Calculations on an adlayer of CO on Al-terminated D023-ZrAl3(110) (1.47 nm² cell) with r²SCAN+rVV10//rev-vdW-DF2 (remark: not checked against measurements; at best metastable in rev-vdW-DF2; a forced packing, past saturation) yield an adsorption energy per adsorbate averaged over the adlayer, 14.3 per square nanometre, negative if bound of -0.59 eV and an adsorption energy per adsorbate averaged over the adlayer, 16.3 per square nanometre, negative if bound of -0.43 eV.
With optB88-vdW//rev-vdW-DF2, we obtain for an adlayer of cod on Al/Cu-terminated η2-CuAl(001) (axes b < c < a) (1.23 nm² cell, cod: 1,5-cyclooctadiene) (remark: not checked against measurements; a forced packing, past saturation) an adsorption energy per adsorbate averaged over the adlayer, 4.1 per square nanometre, negative if bound of -0.46 eV.